First-principles data

Within DFT (r2SCAN), cubic Y2O3 (Ia-3) (temperature: 300) is found to have a lattice thermal conductivity in its best direction at 300 K by the Boltzmann equation in r2SCAN of 13.19 W/(m K), a mean lattice thermal conductivity with one isotope of each element at 300 K by the Boltzmann equation in r2SCAN of 13.26 W/(m K), a share of the heat-carrying phonons' scattering that is by four-phonon collisions at 300 K by the Boltzmann equation in r2SCAN of 2 % and a free path beyond which half of the heat is carried at 300 K by the Boltzmann equation in r2SCAN of 128.9 nm. RbP (P212121) (temperature: 300) was studied in r²SCAN+rVV10, where its lattice thermal conductivity in its best direction at 300 K by the Boltzmann equation in r2SCAN equals 1.29 W/(m K), its lattice thermal conductivity in its worst direction at 300 K by the Boltzmann equation in r2SCAN equals 0.54 W/(m K), its ratio of the best direction's lattice thermal conductivity to the worst's at 300 K by the Boltzmann equation in r2SCAN equals 2.39, its mean lattice thermal conductivity with one isotope of each element at 300 K by the Boltzmann equation in r2SCAN equals 0.80 W/(m K), its mean width of the phonons, as a share of their frequency, in r2SCAN with dispersion forces at 300 K equals 3.3 % and its share of the lattice thermal conductivity that is tunnelling between modes in r2SCAN with dispersion forces at 300 K equals 15 %. Li2ZnSiO4 (I-42m) (temperature: 300) was studied in DFT (r2SCAN), where its lattice thermal conductivity in its best direction at 300 K by the Boltzmann equation in r2SCAN equals 22.95 W/(m K), its mean lattice thermal conductivity with one isotope of each element at 300 K by the Boltzmann equation in r2SCAN equals 20.39 W/(m K), its share of the heat-carrying phonons' scattering that is by four-phonon collisions at 300 K by the Boltzmann equation in r2SCAN equals 5 % and its free path beyond which half of the heat is carried at 300 K by the Boltzmann equation in r2SCAN equals 60.6 nm. Within DFT (r2SCAN), CdTh(PO4)2 (P-1) (temperature: 300) is found to have a lattice thermal conductivity in its best direction at 300 K by the Boltzmann equation in r2SCAN of 2.33 W/(m K), a mean lattice thermal conductivity with one isotope of each element at 300 K by the Boltzmann equation in r2SCAN of 2.01 W/(m K), a share of the heat-carrying phonons' scattering that is by four-phonon collisions at 300 K by the Boltzmann equation in r2SCAN of 11 % and a free path beyond which half of the heat is carried at 300 K by the Boltzmann equation in r2SCAN of 9.8 nm. Within DFT (r2SCAN), Ba1 Li2 Se4 Sn1 (I-42m) (temperature: 300) is found to have a lattice thermal conductivity in its best direction at 300 K by the Boltzmann equation in r2SCAN of 2.10 W/(m K), a mean lattice thermal conductivity with one isotope of each element at 300 K by the Boltzmann equation in r2SCAN of 1.98 W/(m K), a share of the heat-carrying phonons' scattering that is by four-phonon collisions at 300 K by the Boltzmann equation in r2SCAN of 8 % and a free path beyond which half of the heat is carried at 300 K by the Boltzmann equation in r2SCAN of 18.2 nm. ZnCrO4 (zinc chromate) (Cmcm) (temperature: 300) was studied in DFT (r2SCAN), where its lattice thermal conductivity in its best direction at 300 K by the Boltzmann equation in r2SCAN equals 6.20 W/(m K), its lattice thermal conductivity in r2SCAN at 300 K in the worst direction equals 3.71 W/(m K), its ratio of the lattice thermal conductivity in r2SCAN at 300 K in the best direction to that in the worst equals 1.7, its mean lattice thermal conductivity with one isotope of each element at 300 K by the Boltzmann equation in r2SCAN equals 4.70 W/(m K), its mean width of the phonons, as a share of their frequency, in r2SCAN at 300 K equals 3.0 % and its share of the lattice thermal conductivity that is tunnelling between modes at 300 K by the Boltzmann equation in r2SCAN equals 8 %. Na2 Nb1 S4 Ta1 (P-6m2) (temperature: 300) was studied in DFT (r2SCAN), where its lattice thermal conductivity in its best direction at 300 K by the Boltzmann equation in r2SCAN equals 19.63 W/(m K), its lattice thermal conductivity in r2SCAN at 300 K in the worst direction equals 2.52 W/(m K), its ratio of the lattice thermal conductivity in r2SCAN at 300 K in the best direction to that in the worst equals 7.8, its mean lattice thermal conductivity with one isotope of each element at 300 K by the Boltzmann equation in r2SCAN equals 14.00 W/(m K), its mean width of the phonons, as a share of their frequency, in r2SCAN at 300 K equals 0.8 % and its share of the lattice thermal conductivity that is tunnelling between modes at 300 K by the Boltzmann equation in r2SCAN equals 1 %. Na2TlYO4 (P2/m) (temperature: 300) was studied in DFT (r2SCAN), where its lattice thermal conductivity in its best direction at 300 K by the Boltzmann equation in r2SCAN equals 5.71 W/(m K), its lattice thermal conductivity in its worst direction at 300 K by the Boltzmann equation in r2SCAN equals 2.59 W/(m K), its ratio of the best direction's lattice thermal conductivity to the worst's at 300 K by the Boltzmann equation in r2SCAN equals 2.20, its mean lattice thermal conductivity with one isotope of each element at 300 K by the Boltzmann equation in r2SCAN equals 4.09 W/(m K), its mean width of the phonons, as a share of their frequency, in r2SCAN at 300 K equals 3.9 % and its free path beyond which half of the heat is carried at 300 K by the Boltzmann equation in r2SCAN equals 21.0 nm. Within DFT (r2SCAN), Lu2Sn2O7 (lutetium stannate) (Fd-3m) (temperature: 300) is found to have a lattice thermal conductivity in its best direction at 300 K by the Boltzmann equation in r2SCAN of 2.25 W/(m K), a mean lattice thermal conductivity with one isotope of each element at 300 K by the Boltzmann equation in r2SCAN of 2.26 W/(m K), a share of the heat-carrying phonons' scattering that is by four-phonon collisions at 300 K by the Boltzmann equation in r2SCAN of 16 % and a free path beyond which half of the heat is carried at 300 K by the Boltzmann equation in r2SCAN of 16.5 nm. delafossite copper indium oxide (temperature: 300) was studied in DFT (r2SCAN), where its lattice thermal conductivity in its best direction at 300 K by the Boltzmann equation in r2SCAN equals 37.09 W/(m K), its lattice thermal conductivity in its worst direction at 300 K by the Boltzmann equation in r2SCAN equals 26.21 W/(m K), its ratio of the best direction's lattice thermal conductivity to the worst's at 300 K by the Boltzmann equation in r2SCAN equals 1.41, its mean lattice thermal conductivity with one isotope of each element at 300 K by the Boltzmann equation in r2SCAN equals 30.58 W/(m K), its mean width of the phonons, as a share of their frequency, at 300 K by the Boltzmann equation in r2SCAN equals 1.1 % and its share of the lattice thermal conductivity that is tunnelling between modes at 300 K by the Boltzmann equation in r2SCAN equals 0.0 %. Cl1 Nb1 Se1 (P-3m1) (temperature: 300) was studied in r²SCAN+rVV10, where its lattice thermal conductivity in its best direction at 300 K by the Boltzmann equation in r2SCAN equals 41.47 W/(m K), its mean lattice thermal conductivity with one isotope of each element at 300 K by the Boltzmann equation in r2SCAN equals 29.69 W/(m K), its share of the heat-carrying phonons' scattering that is by four-phonon collisions at 300 K by the Boltzmann equation in r2SCAN equals 3 % and its free path beyond which half of the heat is carried at 300 K by the Boltzmann equation in r2SCAN equals 75.0 nm. Within DFT (r2SCAN), Au3 Ta1 Te4 (P-43m) (temperature: 300) is found to have a lattice thermal conductivity in its best direction at 300 K by the Boltzmann equation in r2SCAN of 1.70 W/(m K), a mean lattice thermal conductivity with one isotope of each element at 300 K by the Boltzmann equation in r2SCAN of 1.70 W/(m K), a share of the heat-carrying phonons' scattering that is by four-phonon collisions at 300 K by the Boltzmann equation in r2SCAN of 17 % and a free path beyond which half of the heat is carried at 300 K by the Boltzmann equation in r2SCAN of 76.4 nm. Within r²SCAN+rVV10, K1 La1 Se3 (Pmmn) (temperature: 300) is found to have a lattice thermal conductivity in its best direction at 300 K by the Boltzmann equation in r2SCAN of 1.78 W/(m K), a lattice thermal conductivity in its worst direction at 300 K by the Boltzmann equation in r2SCAN of 0.80 W/(m K), a ratio of the best direction's lattice thermal conductivity to the worst's at 300 K by the Boltzmann equation in r2SCAN of 2.23, a mean lattice thermal conductivity with one isotope of each element at 300 K by the Boltzmann equation in r2SCAN of 1.20 W/(m K), a mean width of the phonons, as a share of their frequency, in r2SCAN with dispersion forces at 300 K of 5.2 % and a share of the lattice thermal conductivity that is tunnelling between modes in r2SCAN with dispersion forces at 300 K of 13 %. Na1 S2 Ta1 (P6_3/mmc) (temperature: 300) was studied in DFT (r2SCAN), where its lattice thermal conductivity in its best direction at 300 K by the Boltzmann equation in r2SCAN equals 26.07 W/(m K), its lattice thermal conductivity in r2SCAN at 300 K in the worst direction equals 5.68 W/(m K), its ratio of the lattice thermal conductivity in r2SCAN at 300 K in the best direction to that in the worst equals 4.6, its mean lattice thermal conductivity with one isotope of each element at 300 K by the Boltzmann equation in r2SCAN equals 19.39 W/(m K), its mean width of the phonons, as a share of their frequency, in r2SCAN at 300 K equals 0.8 % and its share of the lattice thermal conductivity that is tunnelling between modes at 300 K by the Boltzmann equation in r2SCAN equals 0.0 %. Within r²SCAN+rVV10, Rb2PtI6 (rubidium hexaiodoplatinate) (I4/m) (temperature: 300) is found to have a lattice thermal conductivity in its best direction at 300 K by the Boltzmann equation in r2SCAN of 0.27 W/(m K), a lattice thermal conductivity in its worst direction at 300 K by the Boltzmann equation in r2SCAN of 0.21 W/(m K), a ratio of the best direction's lattice thermal conductivity to the worst's at 300 K by the Boltzmann equation in r2SCAN of 1.28, a mean lattice thermal conductivity with one isotope of each element at 300 K by the Boltzmann equation in r2SCAN of 0.25 W/(m K), a mean width of the phonons, as a share of their frequency, in r2SCAN with dispersion forces at 300 K of 7.9 % and a share of the lattice thermal conductivity that is tunnelling between modes in r2SCAN with dispersion forces at 300 K of 28 %. LaPaN2Se (P4mm) (temperature: 300) was studied in DFT (r2SCAN), where its lattice thermal conductivity in its best direction at 300 K by the Boltzmann equation in r2SCAN equals 14.37 W/(m K), its lattice thermal conductivity in its worst direction at 300 K by the Boltzmann equation in r2SCAN equals 4.47 W/(m K), its ratio of the best direction's lattice thermal conductivity to the worst's at 300 K by the Boltzmann equation in r2SCAN equals 3.21, its mean lattice thermal conductivity with one isotope of each element at 300 K by the Boltzmann equation in r2SCAN equals 11.24 W/(m K), its mean width of the phonons, as a share of their frequency, at 300 K by the Boltzmann equation in r2SCAN equals 1.1 % and its share of the lattice thermal conductivity that is tunnelling between modes at 300 K by the Boltzmann equation in r2SCAN equals 1 %. SrMoO4 (strontium molybdate) (I4_1/amd) (temperature: 300) was studied in DFT (r2SCAN), where its lattice thermal conductivity in its best direction at 300 K by the Boltzmann equation in r2SCAN equals 4.32 W/(m K), its lattice thermal conductivity in its worst direction at 300 K by the Boltzmann equation in r2SCAN equals 3.07 W/(m K), its ratio of the best direction's lattice thermal conductivity to the worst's at 300 K by the Boltzmann equation in r2SCAN equals 1.41, its mean lattice thermal conductivity with one isotope of each element at 300 K by the Boltzmann equation in r2SCAN equals 3.51 W/(m K), its mean width of the phonons, as a share of their frequency, at 300 K by the Boltzmann equation in r2SCAN equals 3.8 % and its share of the lattice thermal conductivity that is tunnelling between modes at 300 K by the Boltzmann equation in r2SCAN equals 9 %. Within DFT (r2SCAN), O4 Pt2 Ra1 (Pnma) (temperature: 300) is found to have a lattice thermal conductivity in its best direction at 300 K by the Boltzmann equation in r2SCAN of 20.18 W/(m K), a mean lattice thermal conductivity with one isotope of each element at 300 K by the Boltzmann equation in r2SCAN of 10.55 W/(m K), a share of the heat-carrying phonons' scattering that is by four-phonon collisions at 300 K by the Boltzmann equation in r2SCAN of 4 % and a free path beyond which half of the heat is carried at 300 K by the Boltzmann equation in r2SCAN of 24.7 nm. Within DFT (r2SCAN), Cs3Ag3P2 (R-3m) (temperature: 300) is found to have a lattice thermal conductivity in its best direction at 300 K by the Boltzmann equation in r2SCAN of 0.65 W/(m K), a mean lattice thermal conductivity with one isotope of each element at 300 K by the Boltzmann equation in r2SCAN of 0.62 W/(m K), a mean width of the phonons, as a share of their frequency, in r2SCAN at 300 K of 4.1 %, a share of the lattice thermal conductivity that is tunnelling between modes in r2SCAN at 300 K of 19 %, a share of the heat-carrying phonons' scattering that is by four-phonon collisions at 300 K by the Boltzmann equation in r2SCAN of 21 % and a free path beyond which half of the heat is carried at 300 K by the Boltzmann equation in r2SCAN of 6.4 nm. Li3Y2Co9O18 (C2/m) (temperature: 300) was studied in DFT (r2SCAN), where its lattice thermal conductivity in its best direction at 300 K by the Boltzmann equation in r2SCAN equals 29.70 W/(m K), its mean lattice thermal conductivity with one isotope of each element at 300 K by the Boltzmann equation in r2SCAN equals 19.87 W/(m K), its share of the heat-carrying phonons' scattering that is by four-phonon collisions at 300 K by the Boltzmann equation in r2SCAN equals 9 % and its free path beyond which half of the heat is carried at 300 K by the Boltzmann equation in r2SCAN equals 26.2 nm. As1 Ca1 Rb1 (P4/nmm) (temperature: 300) was studied in DFT (r2SCAN), where its lattice thermal conductivity in its best direction at 300 K by the Boltzmann equation in r2SCAN equals 1.99 W/(m K), its mean lattice thermal conductivity with one isotope of each element at 300 K by the Boltzmann equation in r2SCAN equals 1.64 W/(m K), its share of the heat-carrying phonons' scattering that is by four-phonon collisions at 300 K by the Boltzmann equation in r2SCAN equals 18 % and its free path beyond which half of the heat is carried at 300 K by the Boltzmann equation in r2SCAN equals 4.6 nm. scheelite-type YAsO4 (I41/a) (temperature: 300) was studied in DFT (r2SCAN), where its lattice thermal conductivity in its best direction at 300 K by the Boltzmann equation in r2SCAN equals 13.04 W/(m K), its mean lattice thermal conductivity with one isotope of each element at 300 K by the Boltzmann equation in r2SCAN equals 11.65 W/(m K), its share of the heat-carrying phonons' scattering that is by four-phonon collisions at 300 K by the Boltzmann equation in r2SCAN equals 3 % and its free path beyond which half of the heat is carried at 300 K by the Boltzmann equation in r2SCAN equals 29.4 nm. Cu1 Ho1 S2 (Pnma) (temperature: 300) was studied in r²SCAN+rVV10, where its lattice thermal conductivity in its best direction at 300 K by the Boltzmann equation in r2SCAN equals 2.93 W/(m K), its mean lattice thermal conductivity with one isotope of each element at 300 K by the Boltzmann equation in r2SCAN equals 2.33 W/(m K), its share of the heat-carrying phonons' scattering that is by four-phonon collisions at 300 K by the Boltzmann equation in r2SCAN equals 17 % and its free path beyond which half of the heat is carried at 300 K by the Boltzmann equation in r2SCAN equals 36.4 nm.